## Al(CH₃)₂Cl* → Al(CH₃)₂* + Cl* on Ni(111)
optB88-vdW//rev-vdW-DF2 results
remark: this method puts whole depositions too far uphill; a bond is so stretched that an adsorbate may be little more than its pieces; a pose with a barely broken bond is lower
ΔE_r (each adsorbed species calculated separately): -0.19 eV

## Al(CH₃)₂BrCl(ads) → Al(CH₃)₂Cl(ads) + Br(ads) on Al-terminated γ-TiAl(110)
r²SCAN+rVV10//rev-vdW-DF2 results
remark: this method puts whole depositions too far uphill; the slab's lower magnetic state isn't used
ΔE_r (each adsorbed species calculated separately): -0.20 eV

## OSG network (SiCOH) of composition Si₃₂C₁₆O₄₈H₃₂ whose bridging units are 25% CH₂, reaction Si-O + H2O → Si-OH + H-O of one molecule with one Si-O bond, at one 1.63 Å bond picked as typical, with the attacked Si bonded to 2 O and 2 C, and the leaving O to 2 Si at an angle of 145° to the bond
rev-vdW-DF2 on r²SCAN+rVV10 geometries results
remark: the same calculation in r2SCAN+rVV10 missed its lab check on reaction energies; the glass is a bond-switching model
ΔE_r with respect to the isolated gas molecule and the empty glass host (exothermic if < 0): 0.88 eV

## F-terminated Si(100)-(2×1) (one F per dimer atom), etch step (*Si)SiF3 + H2O(g) → *SiH + SiF3(OH)(g) (H2O breaking the last Si-Si back bond; once the site has reacted with 2 F2), 1.18 nm² cell
r²SCAN+rVV10 results
remark: not checked against measurements; may include the relief of strain in an etched pit
reaction energy from separated reactants to separated products: -1.12 eV
energy of the adsorbed products relative to the separated reactants: -1.67 eV
desorption energy E_des of the volatile product: 0.55 eV

## amorphous Si3N4 with 4.3 NH2 and 4.3 NH per nm², reaction N-H* + PCl3 → N-PCl2* + HCl, 1.16 nm² cell
HSE06-D3(BJ)//r²SCAN+rVV10 results
remark: not checked against measurements; its edge-sharing tetrahedra may be unusually reactive; one patch of a glass that a learned potential made; the slab has a lower form
reaction energy from the separated reactants to the separated products: -0.87 eV

## elementary step *OH → *H + *O on the Si-terminated (110) surface of Mo₅Si₃
RPBE//rev-vdW-DF2 results
remark: not checked against measurements
ΔE_r (each adsorbed species calculated separately): -0.58 eV

## a-SiO₂ with a surface OH coverage of 4.1 per nm², reaction O-H* + Si(nPr)(OMe)3 → O-Si(nPr)(OMe)2* + MeOH (Si(nPr)(OMe)3 = trimethoxy(propyl)silane), 1.45 nm² cell
rev-vdW-DF2//r²SCAN+rVV10 results
remark: not checked against measurements; one patch of a glass that a learned potential made; the slab has a lower form
ΔE_rxn (separated reactants → adsorbed products): -1.17 eV
reaction energy from the separated reactants to the separated products: -0.85 eV
E_des of the gaseous product: 0.32 eV

## the reaction HCO* → CH* + O* on Ru(10-15)
optB88-vdW//rev-vdW-DF2 results
remark: not checked against measurements
ΔE_r (each adsorbed species calculated separately): -1.03 eV

## CH₂CHCHCCH₂* → CH₂CCHCCH₂* + H* on Mo(111)
r²SCAN+rVV10//rev-vdW-DF2 results
remark: not checked against measurements
ΔE_r (each adsorbed species calculated separately): -0.24 eV

## a-HfO₂ with a surface OH coverage of 6.7 per nm², reaction O-H* + Hf(NMe2)4 → O-Hf(NMe2)3* + HNMe2 (Hf(NMe2)4 = tetrakis(dimethylamido)hafnium) at a full inhibitor layer of (diethylamino)trimethylsilane (bound by SiMe3(NEt2) + H* → SiC3H9* + C4H11N; 2.5 per nm²), less one molecule per cell,, 1.19 nm² cell
rev-vdW-DF2//r²SCAN+rVV10 results
remark: not checked against measurements; one patch of a glass that a learned potential made
ΔE_rxn (separated reactants → adsorbed products): -1.00 eV

## Al₂O₃ with an amorphous structure, reaction Al-O + H2S → Al-SH + H-O of one molecule with one Al-O bond, lowest found in a search over such bonds
rev-vdW-DF2 on r²SCAN+rVV10 geometries results
remark: the same calculation in r2SCAN+rVV10 missed its lab check on reaction energies; a learned potential made the glass; the search is unsure in glasses with a metal; the attacked bond doesn't fully break
ΔE_r with respect to the isolated gas molecule and the empty glass host (exothermic if < 0): 0.32 eV

## O-covered TiN(111) (1 ML O in the sites the next N layer would occupy), 1/3 of the O carrying H, reaction O-H* + HfCp2Cl2 → O-Hf(C5H5)2Cl* + HCl (HfCp2Cl2 = dichlorobis(cyclopentadienyl)hafnium), 0.93 nm² cell
RPBE//r²SCAN+rVV10 results
remark: not checked against measurements
ΔE_rxn (separated reactants → adsorbed products): 2.09 eV
reaction energy from the separated reactants to the separated products: 2.02 eV
E_des of the gaseous product: -0.07 eV

## (101̄0) face of AlN with no preadsorbed species, etch step *AlCl + HCl(g) → *AlCl-Cl + H (on 1 N) (HCl splitting its H-Cl bond; once the site has reacted with 1 HCl), 0.93 nm² cell
r²SCAN+rVV10 results
remark: not checked against measurements; other bonds change too; the product isn't quite the equation's
reaction energy from separated reactants to product: -2.94 eV

## amorphous SiO2 with one OH group to six Si (modelled as Si36O75H6), reaction Si-OH + NH3 → Si-NH2 + H2O of one molecule with one Si-OH bond, at one 1.61 Å bond picked as typical, with the attacked Si bonded to 4 O, and the leaving O to 1 H and 1 Si at an angle of 123° to the bond
r²SCAN+rVV10 results
remark: this method missed its lab check on reaction energies; the glass is a bond-switching model
overall reaction energy from the separated molecule and glass to the reacted glass and gaseous by-product (negative if exothermic): 0.48 eV

## the reaction CH3I* → CH3* + I* on Si-terminated C54-TiSi2(111)
rev-vdW-DF2 results
remark: not checked against measurements
ΔE_r (each adsorbed species calculated separately): -1.14 eV

## the reaction SiH3Br* → SiH2Br* + H* on Si-terminated TiSi(210) (axes b < c < a)
optB88-vdW//rev-vdW-DF2 results
remark: not checked against measurements
ΔE_r (each adsorbed species calculated separately): 0.01 eV

## clean W(110) surface, reaction Si2Cl6 → Si2Cl3* + Cl* + Cl* + Cl* (in which further bonds part too), 1.13 nm² cell
r²SCAN+rVV10 results
remark: not checked against measurements; other bonds change too
reaction energy from the separated reactants to the adsorbed products, with the surface annealed: -6.22 eV

## the reaction Al(CH3)2ClI* → Al(CH3)2Cl* + I* on Al-terminated θ-CuAl2(001) precovered with 8.2 Cl per nm², 1.46 nm² cell
r²SCAN+rVV10//rev-vdW-DF2 results
remark: this method puts whole depositions too far uphill; the surface itself rearranges; the layer rearranges into a higher form than its reference, and a lower one may exist
ΔE_r (each adsorbed species calculated separately): 0.14 eV

## the reaction N2* → 2 N* on Al/Co-terminated CoAl(110)
RPBE//rev-vdW-DF2 results
remark: not checked against measurements
ΔE_r (each adsorbed species calculated separately): 0.11 eV

## loss of one H atom from adsorbed CH₃C(CH₂)CH₂ to the Al/Rh-terminated RhAl(110) surface, leaving CH₃C(CH)CH₂* and H*
r²SCAN+rVV10//rev-vdW-DF2 results
remark: not checked against measurements
ΔE_r (each adsorbed species calculated separately): 0.23 eV

## acac ligand loss from Al(acac)Cl* to form AlCl* + acac* on the Al/Ir-terminated (110) surface of IrAl, acac: acetylacetonate
optB88-vdW//rev-vdW-DF2 results
remark: this method puts whole depositions too far uphill
ΔE_r (each adsorbed species calculated separately): 0.98 eV

## surface reaction CH₃C(O)O(ads) + O(ads) → CH₂C(O)O(ads) + OH(ads) on Rh(111)
RPBE//rev-vdW-DF2 results
remark: not checked against measurements
ΔE_r (each adsorbed species calculated separately): 1.10 eV

## elementary step SiHBr₃* + * → SiHBr₂* + Br* on tetragonal WSi₂(112) with Si termination
optB88-vdW//rev-vdW-DF2 results
remark: not checked against measurements
ΔE_r (each adsorbed species calculated separately): -1.49 eV

## the reaction Al(N(CH3)2)F2* → Al(N(CH3)2)F* + F* on Al-terminated Al3Ti(110)
rev-vdW-DF2 results
remark: this method puts whole depositions too far uphill
ΔE_r (each adsorbed species calculated separately): 0.52 eV

## loss of one H atom from adsorbed CH₃CH₂CH₃ to the Co/Si-terminated CoSi(100) surface, leaving CH₃CH₂CH₂* and H*
rev-vdW-DF2 results
remark: not checked against measurements
ΔE_r (each adsorbed species calculated separately): 0.11 eV

## Cl-terminated Ge(001)-(2×1) except at the reaction site, reaction Si3H8(g) → Si2H5* + SiH3* (dissociative adsorption) at the two atoms of one dimer (bare Ge and bare Ge), 2.56 nm² cell
rev-vdW-DF2//r²SCAN+rVV10 results
remark: not checked against measurements; one fragment hasn't reached its own site; other bonds change too
reaction energy relative to the separated reactants: -0.57 eV

## the reaction CCN* → CN* + C* on Ni-terminated δ-Ni2Si(100) (axes b < a < c)
r²SCAN+rVV10//rev-vdW-DF2 results
remark: not checked against measurements
ΔE_r (each adsorbed species calculated separately): -0.39 eV

## splitting of adsorbed SiHCl into adsorbed SiH and one chlorine adatom on the silicon-terminated (101̄1) plane of hexagonal MoSi₂
RPBE//rev-vdW-DF2 results
remark: not checked against measurements
ΔE_r (each adsorbed species calculated separately): -0.35 eV

## Hf₂Si₂O₅N₂ with an amorphous structure, reaction Si-N + H2O → Si-OH + H-N of one molecule with one Si-N bond, at one 1.78 Å bond picked for a low transition state and for a low product, with the attacked Si bonded to 3 O and 1 N, and the leaving N to 3 Si at angles of 116° and 120° to the bond
r²SCAN+rVV10 results
remark: this method missed its lab check on reaction energies; a learned potential made the glass; the search is unsure in glasses with a metal
ΔE_r with respect to the isolated gas molecule and the empty glass host (exothermic if < 0): -2.39 eV

## elementary step SiI₃CH₂CHCH₂* → CH₂CHCH₂* + SiI₃* on Si-terminated PtSi(011) (b < a < c setting)
r²SCAN+rVV10//rev-vdW-DF2 results
remark: not checked against measurements; a pose with a barely broken bond is lower
ΔE_r (each adsorbed species calculated separately): -0.68 eV

## amorphous WO₃ with 4.1 OH/nm² (model of the native oxide on W), reaction [C4H12NSi]H* + MoCl5 → [C4H12NSi]MoCl4* + HCl at a full inhibitor layer of bis(dimethylamino)dimethylsilane (bound by SiMe2(NMe2)2 + 2 H* → SiC4H13N* + C2H7N; 2.0 per nm²), 1.46 nm² cell
r²SCAN+rVV10 results
remark: not checked against measurements; a product has no bond to the surface, and might desorb; one patch of a glass that a learned potential made; other bonds change too; the reference layer relaxed to a lower form
ΔE_rxn (separated reactants → adsorbed products): -1.18 eV
reaction energy from the separated reactants to the separated products: -0.72 eV

## dissociation of surface-bound cyclo[C(CH₂CH₃)(SiCl)CHCHCHCH] into cyclo[C(CH₂CH₃)(Si)CHCHCHCH]* and Cl* on NiSi₂(111) terminated by Si
r²SCAN+rVV10//rev-vdW-DF2 results
remark: not checked against measurements
ΔE_r (each adsorbed species calculated separately): -0.11 eV